Computed values

* a-SiO2 with 2.1 OSiMe3/nm² and 2.1 OH/nm², etch step (*O)3Si(OSi(CH3)3) + H2O(g) → (*O)3Si(OH) + Si(CH3)3(OH)(g) (H2O replacing OSi(CH3)3), at the Si that starts bonded to O at 1.59, O at 1.61, O at 1.65 and O at 1.65 Å, whose 1.59 Å bond breaks, 1.45 nm² cell: transition-state theory on rev-vdW-DF2//r2SCAN+rVV10 (remark: r2SCAN+rVV10 missed its lab check on barriers; one patch of a glass that a learned potential made; one site of one small amorphous model) log₁₀ of the barrier-crossing rate (s⁻¹ per free site) from the gas phase at 25 °C and 1 Torr -11.6, log₁₀ of the barrier-crossing rate (s⁻¹ per free site) from the gas phase at 250 °C and 1 Torr -5.8, log₁₀ of the barrier-crossing rate (s⁻¹ per free site) from the gas phase at 600 °C and 1 Torr -2.6, decadic logarithm of the barrier-crossing rate constant in s⁻¹ from the adsorbed state at 25 °C -6.7, decadic logarithm of the barrier-crossing rate constant in s⁻¹ from the adsorbed state at 250 °C 1.1, decadic logarithm of the barrier-crossing rate constant in s⁻¹ from the adsorbed state at 600 °C 5.2